DFT results

DFT-r2SCAN gives monoclinic SnIr2Se3 in P2_1 a density of 10.68 g/cm³, an energy above competing phases of 73 meV/atom, a cohesive energy of 4.54 eV/atom and a states at Fermi level of 0.12 per eV per atom.

DFT-r2SCAN predicts that tetragonal Ti6Ru5Cu4 in I4/mmm has a density of 8.40 g/cm³, an energy above competing phases of 30 meV/atom, a cohesive energy of 5.57 eV/atom and a states at Fermi level of 0.36 per eV per atom.

r2SCAN+rVV10 predicts that Cs2TaO3F in I4mm has a density of 6.78 g/cm³, an energy above competing phases of 1 meV/atom and a cohesive energy of 5.66 eV/atom.

DFT-r2SCAN predicts that cubic Lu3In in Pm-3m has a density of 10.14 g/cm³, an energy above competing phases of 28 meV/atom, a cohesive energy of 4.13 eV/atom and a states at Fermi level of 0.94 per eV per atom.

r2SCAN+rVV10 predicts that Pb2O(CO3) in P212121 has a density of 7.69 g/cm³, an energy above competing phases of -15 meV/atom and a cohesive energy of 5.09 eV/atom.

DFT-r2SCAN gives tetragonal Zr2MoP2 in P4/mbm a density of 6.87 g/cm³, an energy above competing phases of 178 meV/atom, a cohesive energy of 5.84 eV/atom and a states at Fermi level of 0.40 per eV per atom.

r2SCAN+D3 gives SrHCl in P4/nmm a density of 3.58 g/cm³ and an energy above competing phases of -55 meV/atom. In the lab, it shows a density of 3.52 g/cm³ (PbFCl type).

DFT-r2SCAN predicts that orthorhombic perovskite LaYO3 has a density of 6.00 g/cm³, an energy above competing phases of 16 meV/atom and a cohesive energy of 7.08 eV/atom.

r2SCAN+D3 gives rhombohedral Ba2(BH4)As in R3m a density of 4.00 g/cm³ and an energy above competing phases of -42 meV/atom.

DFT-r2SCAN gives tetragonal Li3MgAu2In2 in P-4m2 a density of 7.96 g/cm³, an energy above competing phases of -7 meV/atom, a cohesive energy of 2.78 eV/atom and a states at Fermi level of 0.26 per eV per atom.

DFT-PBEsol gives cubic SrSb2 in Fd-3m a density of 5.97 g/cm³ and a states at Fermi level of 0.59 per eV per atom.

r2SCAN+rVV10 gives trigonal Li2CeBr6 in P-31m a density of 4.14 g/cm³, an energy above competing phases of -2 meV/atom and a cohesive energy of 3.58 eV/atom.